Calculated properties

LuTl3 (Pm-3m), r2SCAN structure
functional: PBEsol + Boltzmann transport with a constant mean free path
remark: not checked against measurements
[ρ(B) − ρ(0)]/ρ(0) (orbital, B ⊥ J, mean of three axes, Bλ = 100 T nm): 3.1 %
[ρ(B) − ρ(0)]/ρ(0) (orbital, B ⊥ J, mean of three axes, Bλ = 1000 T nm): 60 %
longitudinal orbital MR ratio [ρ(B) − ρ(0)]/ρ(0) at Bℓ = 100 T nm, three-axis mean: 1.8 %
longitudinal orbital MR ratio [ρ(B) − ρ(0)]/ρ(0) at Bℓ = 1000 T nm, three-axis mean: 31 %

orthorhombic intermetallic Rb3Au7 (Cmmm), r²SCAN meta-GGA geometry, axes labelled b, c, a from longest to shortest
functional: r2SCAN with spin–orbit coupling + Boltzmann transport with a constant mean free path
remark: not checked against measurements
[ρ(B) − ρ(0)]/ρ(0) (orbital, B ⊥ J, mean of three axes, Bλ = 100 T nm): 2.1 %
[ρ(B) − ρ(0)]/ρ(0) (orbital, B ⊥ J, mean of three axes, Bλ = 1000 T nm): 66 %
longitudinal orbital MR ratio [ρ(B) − ρ(0)]/ρ(0) at Bℓ = 100 T nm, three-axis mean: 0.71 %
longitudinal orbital MR ratio [ρ(B) − ρ(0)]/ρ(0) at Bℓ = 1000 T nm, three-axis mean: 17 %

orthorhombic Sc3RhC4 (scandium rhodium carbide) (Immm), r²SCAN geometry, a < b < c setting
functional: HSE06 + Boltzmann transport with a constant mean free path
remark: not checked against measurements; the lattice has imaginary phonons at 295 K in one or more functionals
[ρ(B) − ρ(0)]/ρ(0) (orbital, B ⊥ J, mean of three axes, Bλ = 100 T nm): 0.59 %
[ρ(B) − ρ(0)]/ρ(0) (orbital, B ⊥ J, mean of three axes, Bλ = 1000 T nm): 25 %
longitudinal orbital MR ratio [ρ(B) − ρ(0)]/ρ(0) at Bℓ = 100 T nm, three-axis mean: 0.18 %
longitudinal orbital MR ratio [ρ(B) − ρ(0)]/ρ(0) at Bℓ = 1000 T nm, three-axis mean: 5.1 %

tetragonal intermetallic IrSn4 (I41/acd), r²SCAN geometry
functional: HSE06 + Boltzmann transport with a constant mean free path
remark: not checked against measurements
[ρ(B) − ρ(0)]/ρ(0) (orbital, B ⊥ J, mean of three axes, Bλ = 100 T nm): 5.4 %
[ρ(B) − ρ(0)]/ρ(0) (orbital, B ⊥ J, mean of three axes, Bλ = 1000 T nm): 93 %
longitudinal orbital MR ratio [ρ(B) − ρ(0)]/ρ(0) at Bℓ = 100 T nm, three-axis mean: 2.1 %
longitudinal orbital MR ratio [ρ(B) − ρ(0)]/ρ(0) at Bℓ = 1000 T nm, three-axis mean: 27 %

monoclinic calcium diantimonide (P21/m), structure optimized with r2SCAN, axes chosen so that c > a > b
functional: HSE06 + Boltzmann transport with a constant mean free path
remark: not checked against measurements; without dispersion, so weakly bound layers or chains may lie too far apart
[ρ(B) − ρ(0)]/ρ(0) (orbital, B ⊥ J, mean of three axes, Bλ = 100 T nm): 3.3 %
[ρ(B) − ρ(0)]/ρ(0) (orbital, B ⊥ J, mean of three axes, Bλ = 1000 T nm): 97 %
longitudinal orbital MR ratio [ρ(B) − ρ(0)]/ρ(0) at Bℓ = 100 T nm, three-axis mean: 1.2 %
longitudinal orbital MR ratio [ρ(B) − ρ(0)]/ρ(0) at Bℓ = 1000 T nm, three-axis mean: 20 %

LuZnSn2 (P4/nmm), r2SCAN structure
functional: LAK + Boltzmann transport with a constant mean free path
remark: not checked against measurements
[ρ(B) − ρ(0)]/ρ(0) (orbital, B ⊥ J, mean of three axes, Bλ = 100 T nm): 2.9 %
[ρ(B) − ρ(0)]/ρ(0) (orbital, B ⊥ J, mean of three axes, Bλ = 1000 T nm): 70 %
longitudinal orbital MR ratio [ρ(B) − ρ(0)]/ρ(0) at Bℓ = 100 T nm, three-axis mean: 1.8 %
longitudinal orbital MR ratio [ρ(B) − ρ(0)]/ρ(0) at Bℓ = 1000 T nm, three-axis mean: 38 %

Zr4CuP (P4/mcc), r2SCAN structure
functional: HSE06 + Boltzmann transport with a constant mean free path
remark: not checked against measurements
[ρ(B) − ρ(0)]/ρ(0) (orbital, B ⊥ J, mean of three axes, Bλ = 100 T nm): 5.4 %
[ρ(B) − ρ(0)]/ρ(0) (orbital, B ⊥ J, mean of three axes, Bλ = 1000 T nm): 110 %
longitudinal orbital MR ratio [ρ(B) − ρ(0)]/ρ(0) at Bℓ = 100 T nm, three-axis mean: 2.3 %
longitudinal orbital MR ratio [ρ(B) − ρ(0)]/ρ(0) at Bℓ = 1000 T nm, three-axis mean: 29 %

NaSi6 (Cmcm), r2SCAN structure, axes a < b < c
functional: r2SCAN + Boltzmann transport with a constant mean free path
remark: not checked against measurements
[ρ(B) − ρ(0)]/ρ(0) (orbital, B ⊥ J, mean of three axes, Bλ = 100 T nm): 0.90 %
[ρ(B) − ρ(0)]/ρ(0) (orbital, B ⊥ J, mean of three axes, Bλ = 1000 T nm): 38 %
longitudinal orbital MR ratio [ρ(B) − ρ(0)]/ρ(0) at Bℓ = 100 T nm, three-axis mean: 0.48 %
longitudinal orbital MR ratio [ρ(B) − ρ(0)]/ρ(0) at Bℓ = 1000 T nm, three-axis mean: 21 %

orthorhombic intermetallic SrPdGa3 (Cmcm), DFT-r2SCAN optimised structure, c0 < a0 < b0
functional: PBEsol + Boltzmann transport with a constant mean free path
remark: not checked against measurements
[ρ(B) − ρ(0)]/ρ(0) (orbital, B ⊥ J, mean of three axes, Bλ = 100 T nm): 2.8 %
[ρ(B) − ρ(0)]/ρ(0) (orbital, B ⊥ J, mean of three axes, Bλ = 1000 T nm): 55 %
longitudinal orbital MR ratio [ρ(B) − ρ(0)]/ρ(0) at Bℓ = 100 T nm, three-axis mean: 1.6 %
longitudinal orbital MR ratio [ρ(B) − ρ(0)]/ρ(0) at Bℓ = 1000 T nm, three-axis mean: 25 %

tetragonal NiRhP (nickel rhodium phosphide) (P4/nmm), r²SCAN geometry
functional: HSE06 + Boltzmann transport with a constant mean free path
remark: not checked against measurements
[ρ(B) − ρ(0)]/ρ(0) (orbital, B ⊥ J, mean of three axes, Bλ = 100 T nm): 0.94 %
[ρ(B) − ρ(0)]/ρ(0) (orbital, B ⊥ J, mean of three axes, Bλ = 1000 T nm): 39 %
longitudinal orbital MR ratio [ρ(B) − ρ(0)]/ρ(0) at Bℓ = 100 T nm, three-axis mean: 0.73 %
longitudinal orbital MR ratio [ρ(B) − ρ(0)]/ρ(0) at Bℓ = 1000 T nm, three-axis mean: 22 %

cubic intermetallic BaBi3 (Pm-3m), r²SCAN geometry
functional: r2SCAN with spin–orbit coupling + Boltzmann transport with a constant mean free path
remark: not checked against measurements; without dispersion, so weakly bound layers or chains may lie too far apart; the lattice has imaginary phonons at 295 K in one or more functionals
[ρ(B) − ρ(0)]/ρ(0) (orbital, B ⊥ J, mean of three axes, Bλ = 100 T nm): 1.7 %
[ρ(B) − ρ(0)]/ρ(0) (orbital, B ⊥ J, mean of three axes, Bλ = 1000 T nm): 29 %
longitudinal orbital MR ratio [ρ(B) − ρ(0)]/ρ(0) at Bℓ = 100 T nm, three-axis mean: 0.74 %
longitudinal orbital MR ratio [ρ(B) − ρ(0)]/ρ(0) at Bℓ = 1000 T nm, three-axis mean: 13 %

cubic intermetallic Sr3Ir4Sn4 (I-43m), r²SCAN geometry
functional: HSE06 + Boltzmann transport with a constant mean free path
remark: not checked against measurements
[ρ(B) − ρ(0)]/ρ(0) (orbital, B ⊥ J, mean of three axes, Bλ = 100 T nm): 1.9 %
[ρ(B) − ρ(0)]/ρ(0) (orbital, B ⊥ J, mean of three axes, Bλ = 1000 T nm): 63 %
longitudinal orbital MR ratio [ρ(B) − ρ(0)]/ρ(0) at Bℓ = 100 T nm, three-axis mean: 1.2 %
longitudinal orbital MR ratio [ρ(B) − ρ(0)]/ρ(0) at Bℓ = 1000 T nm, three-axis mean: 25 %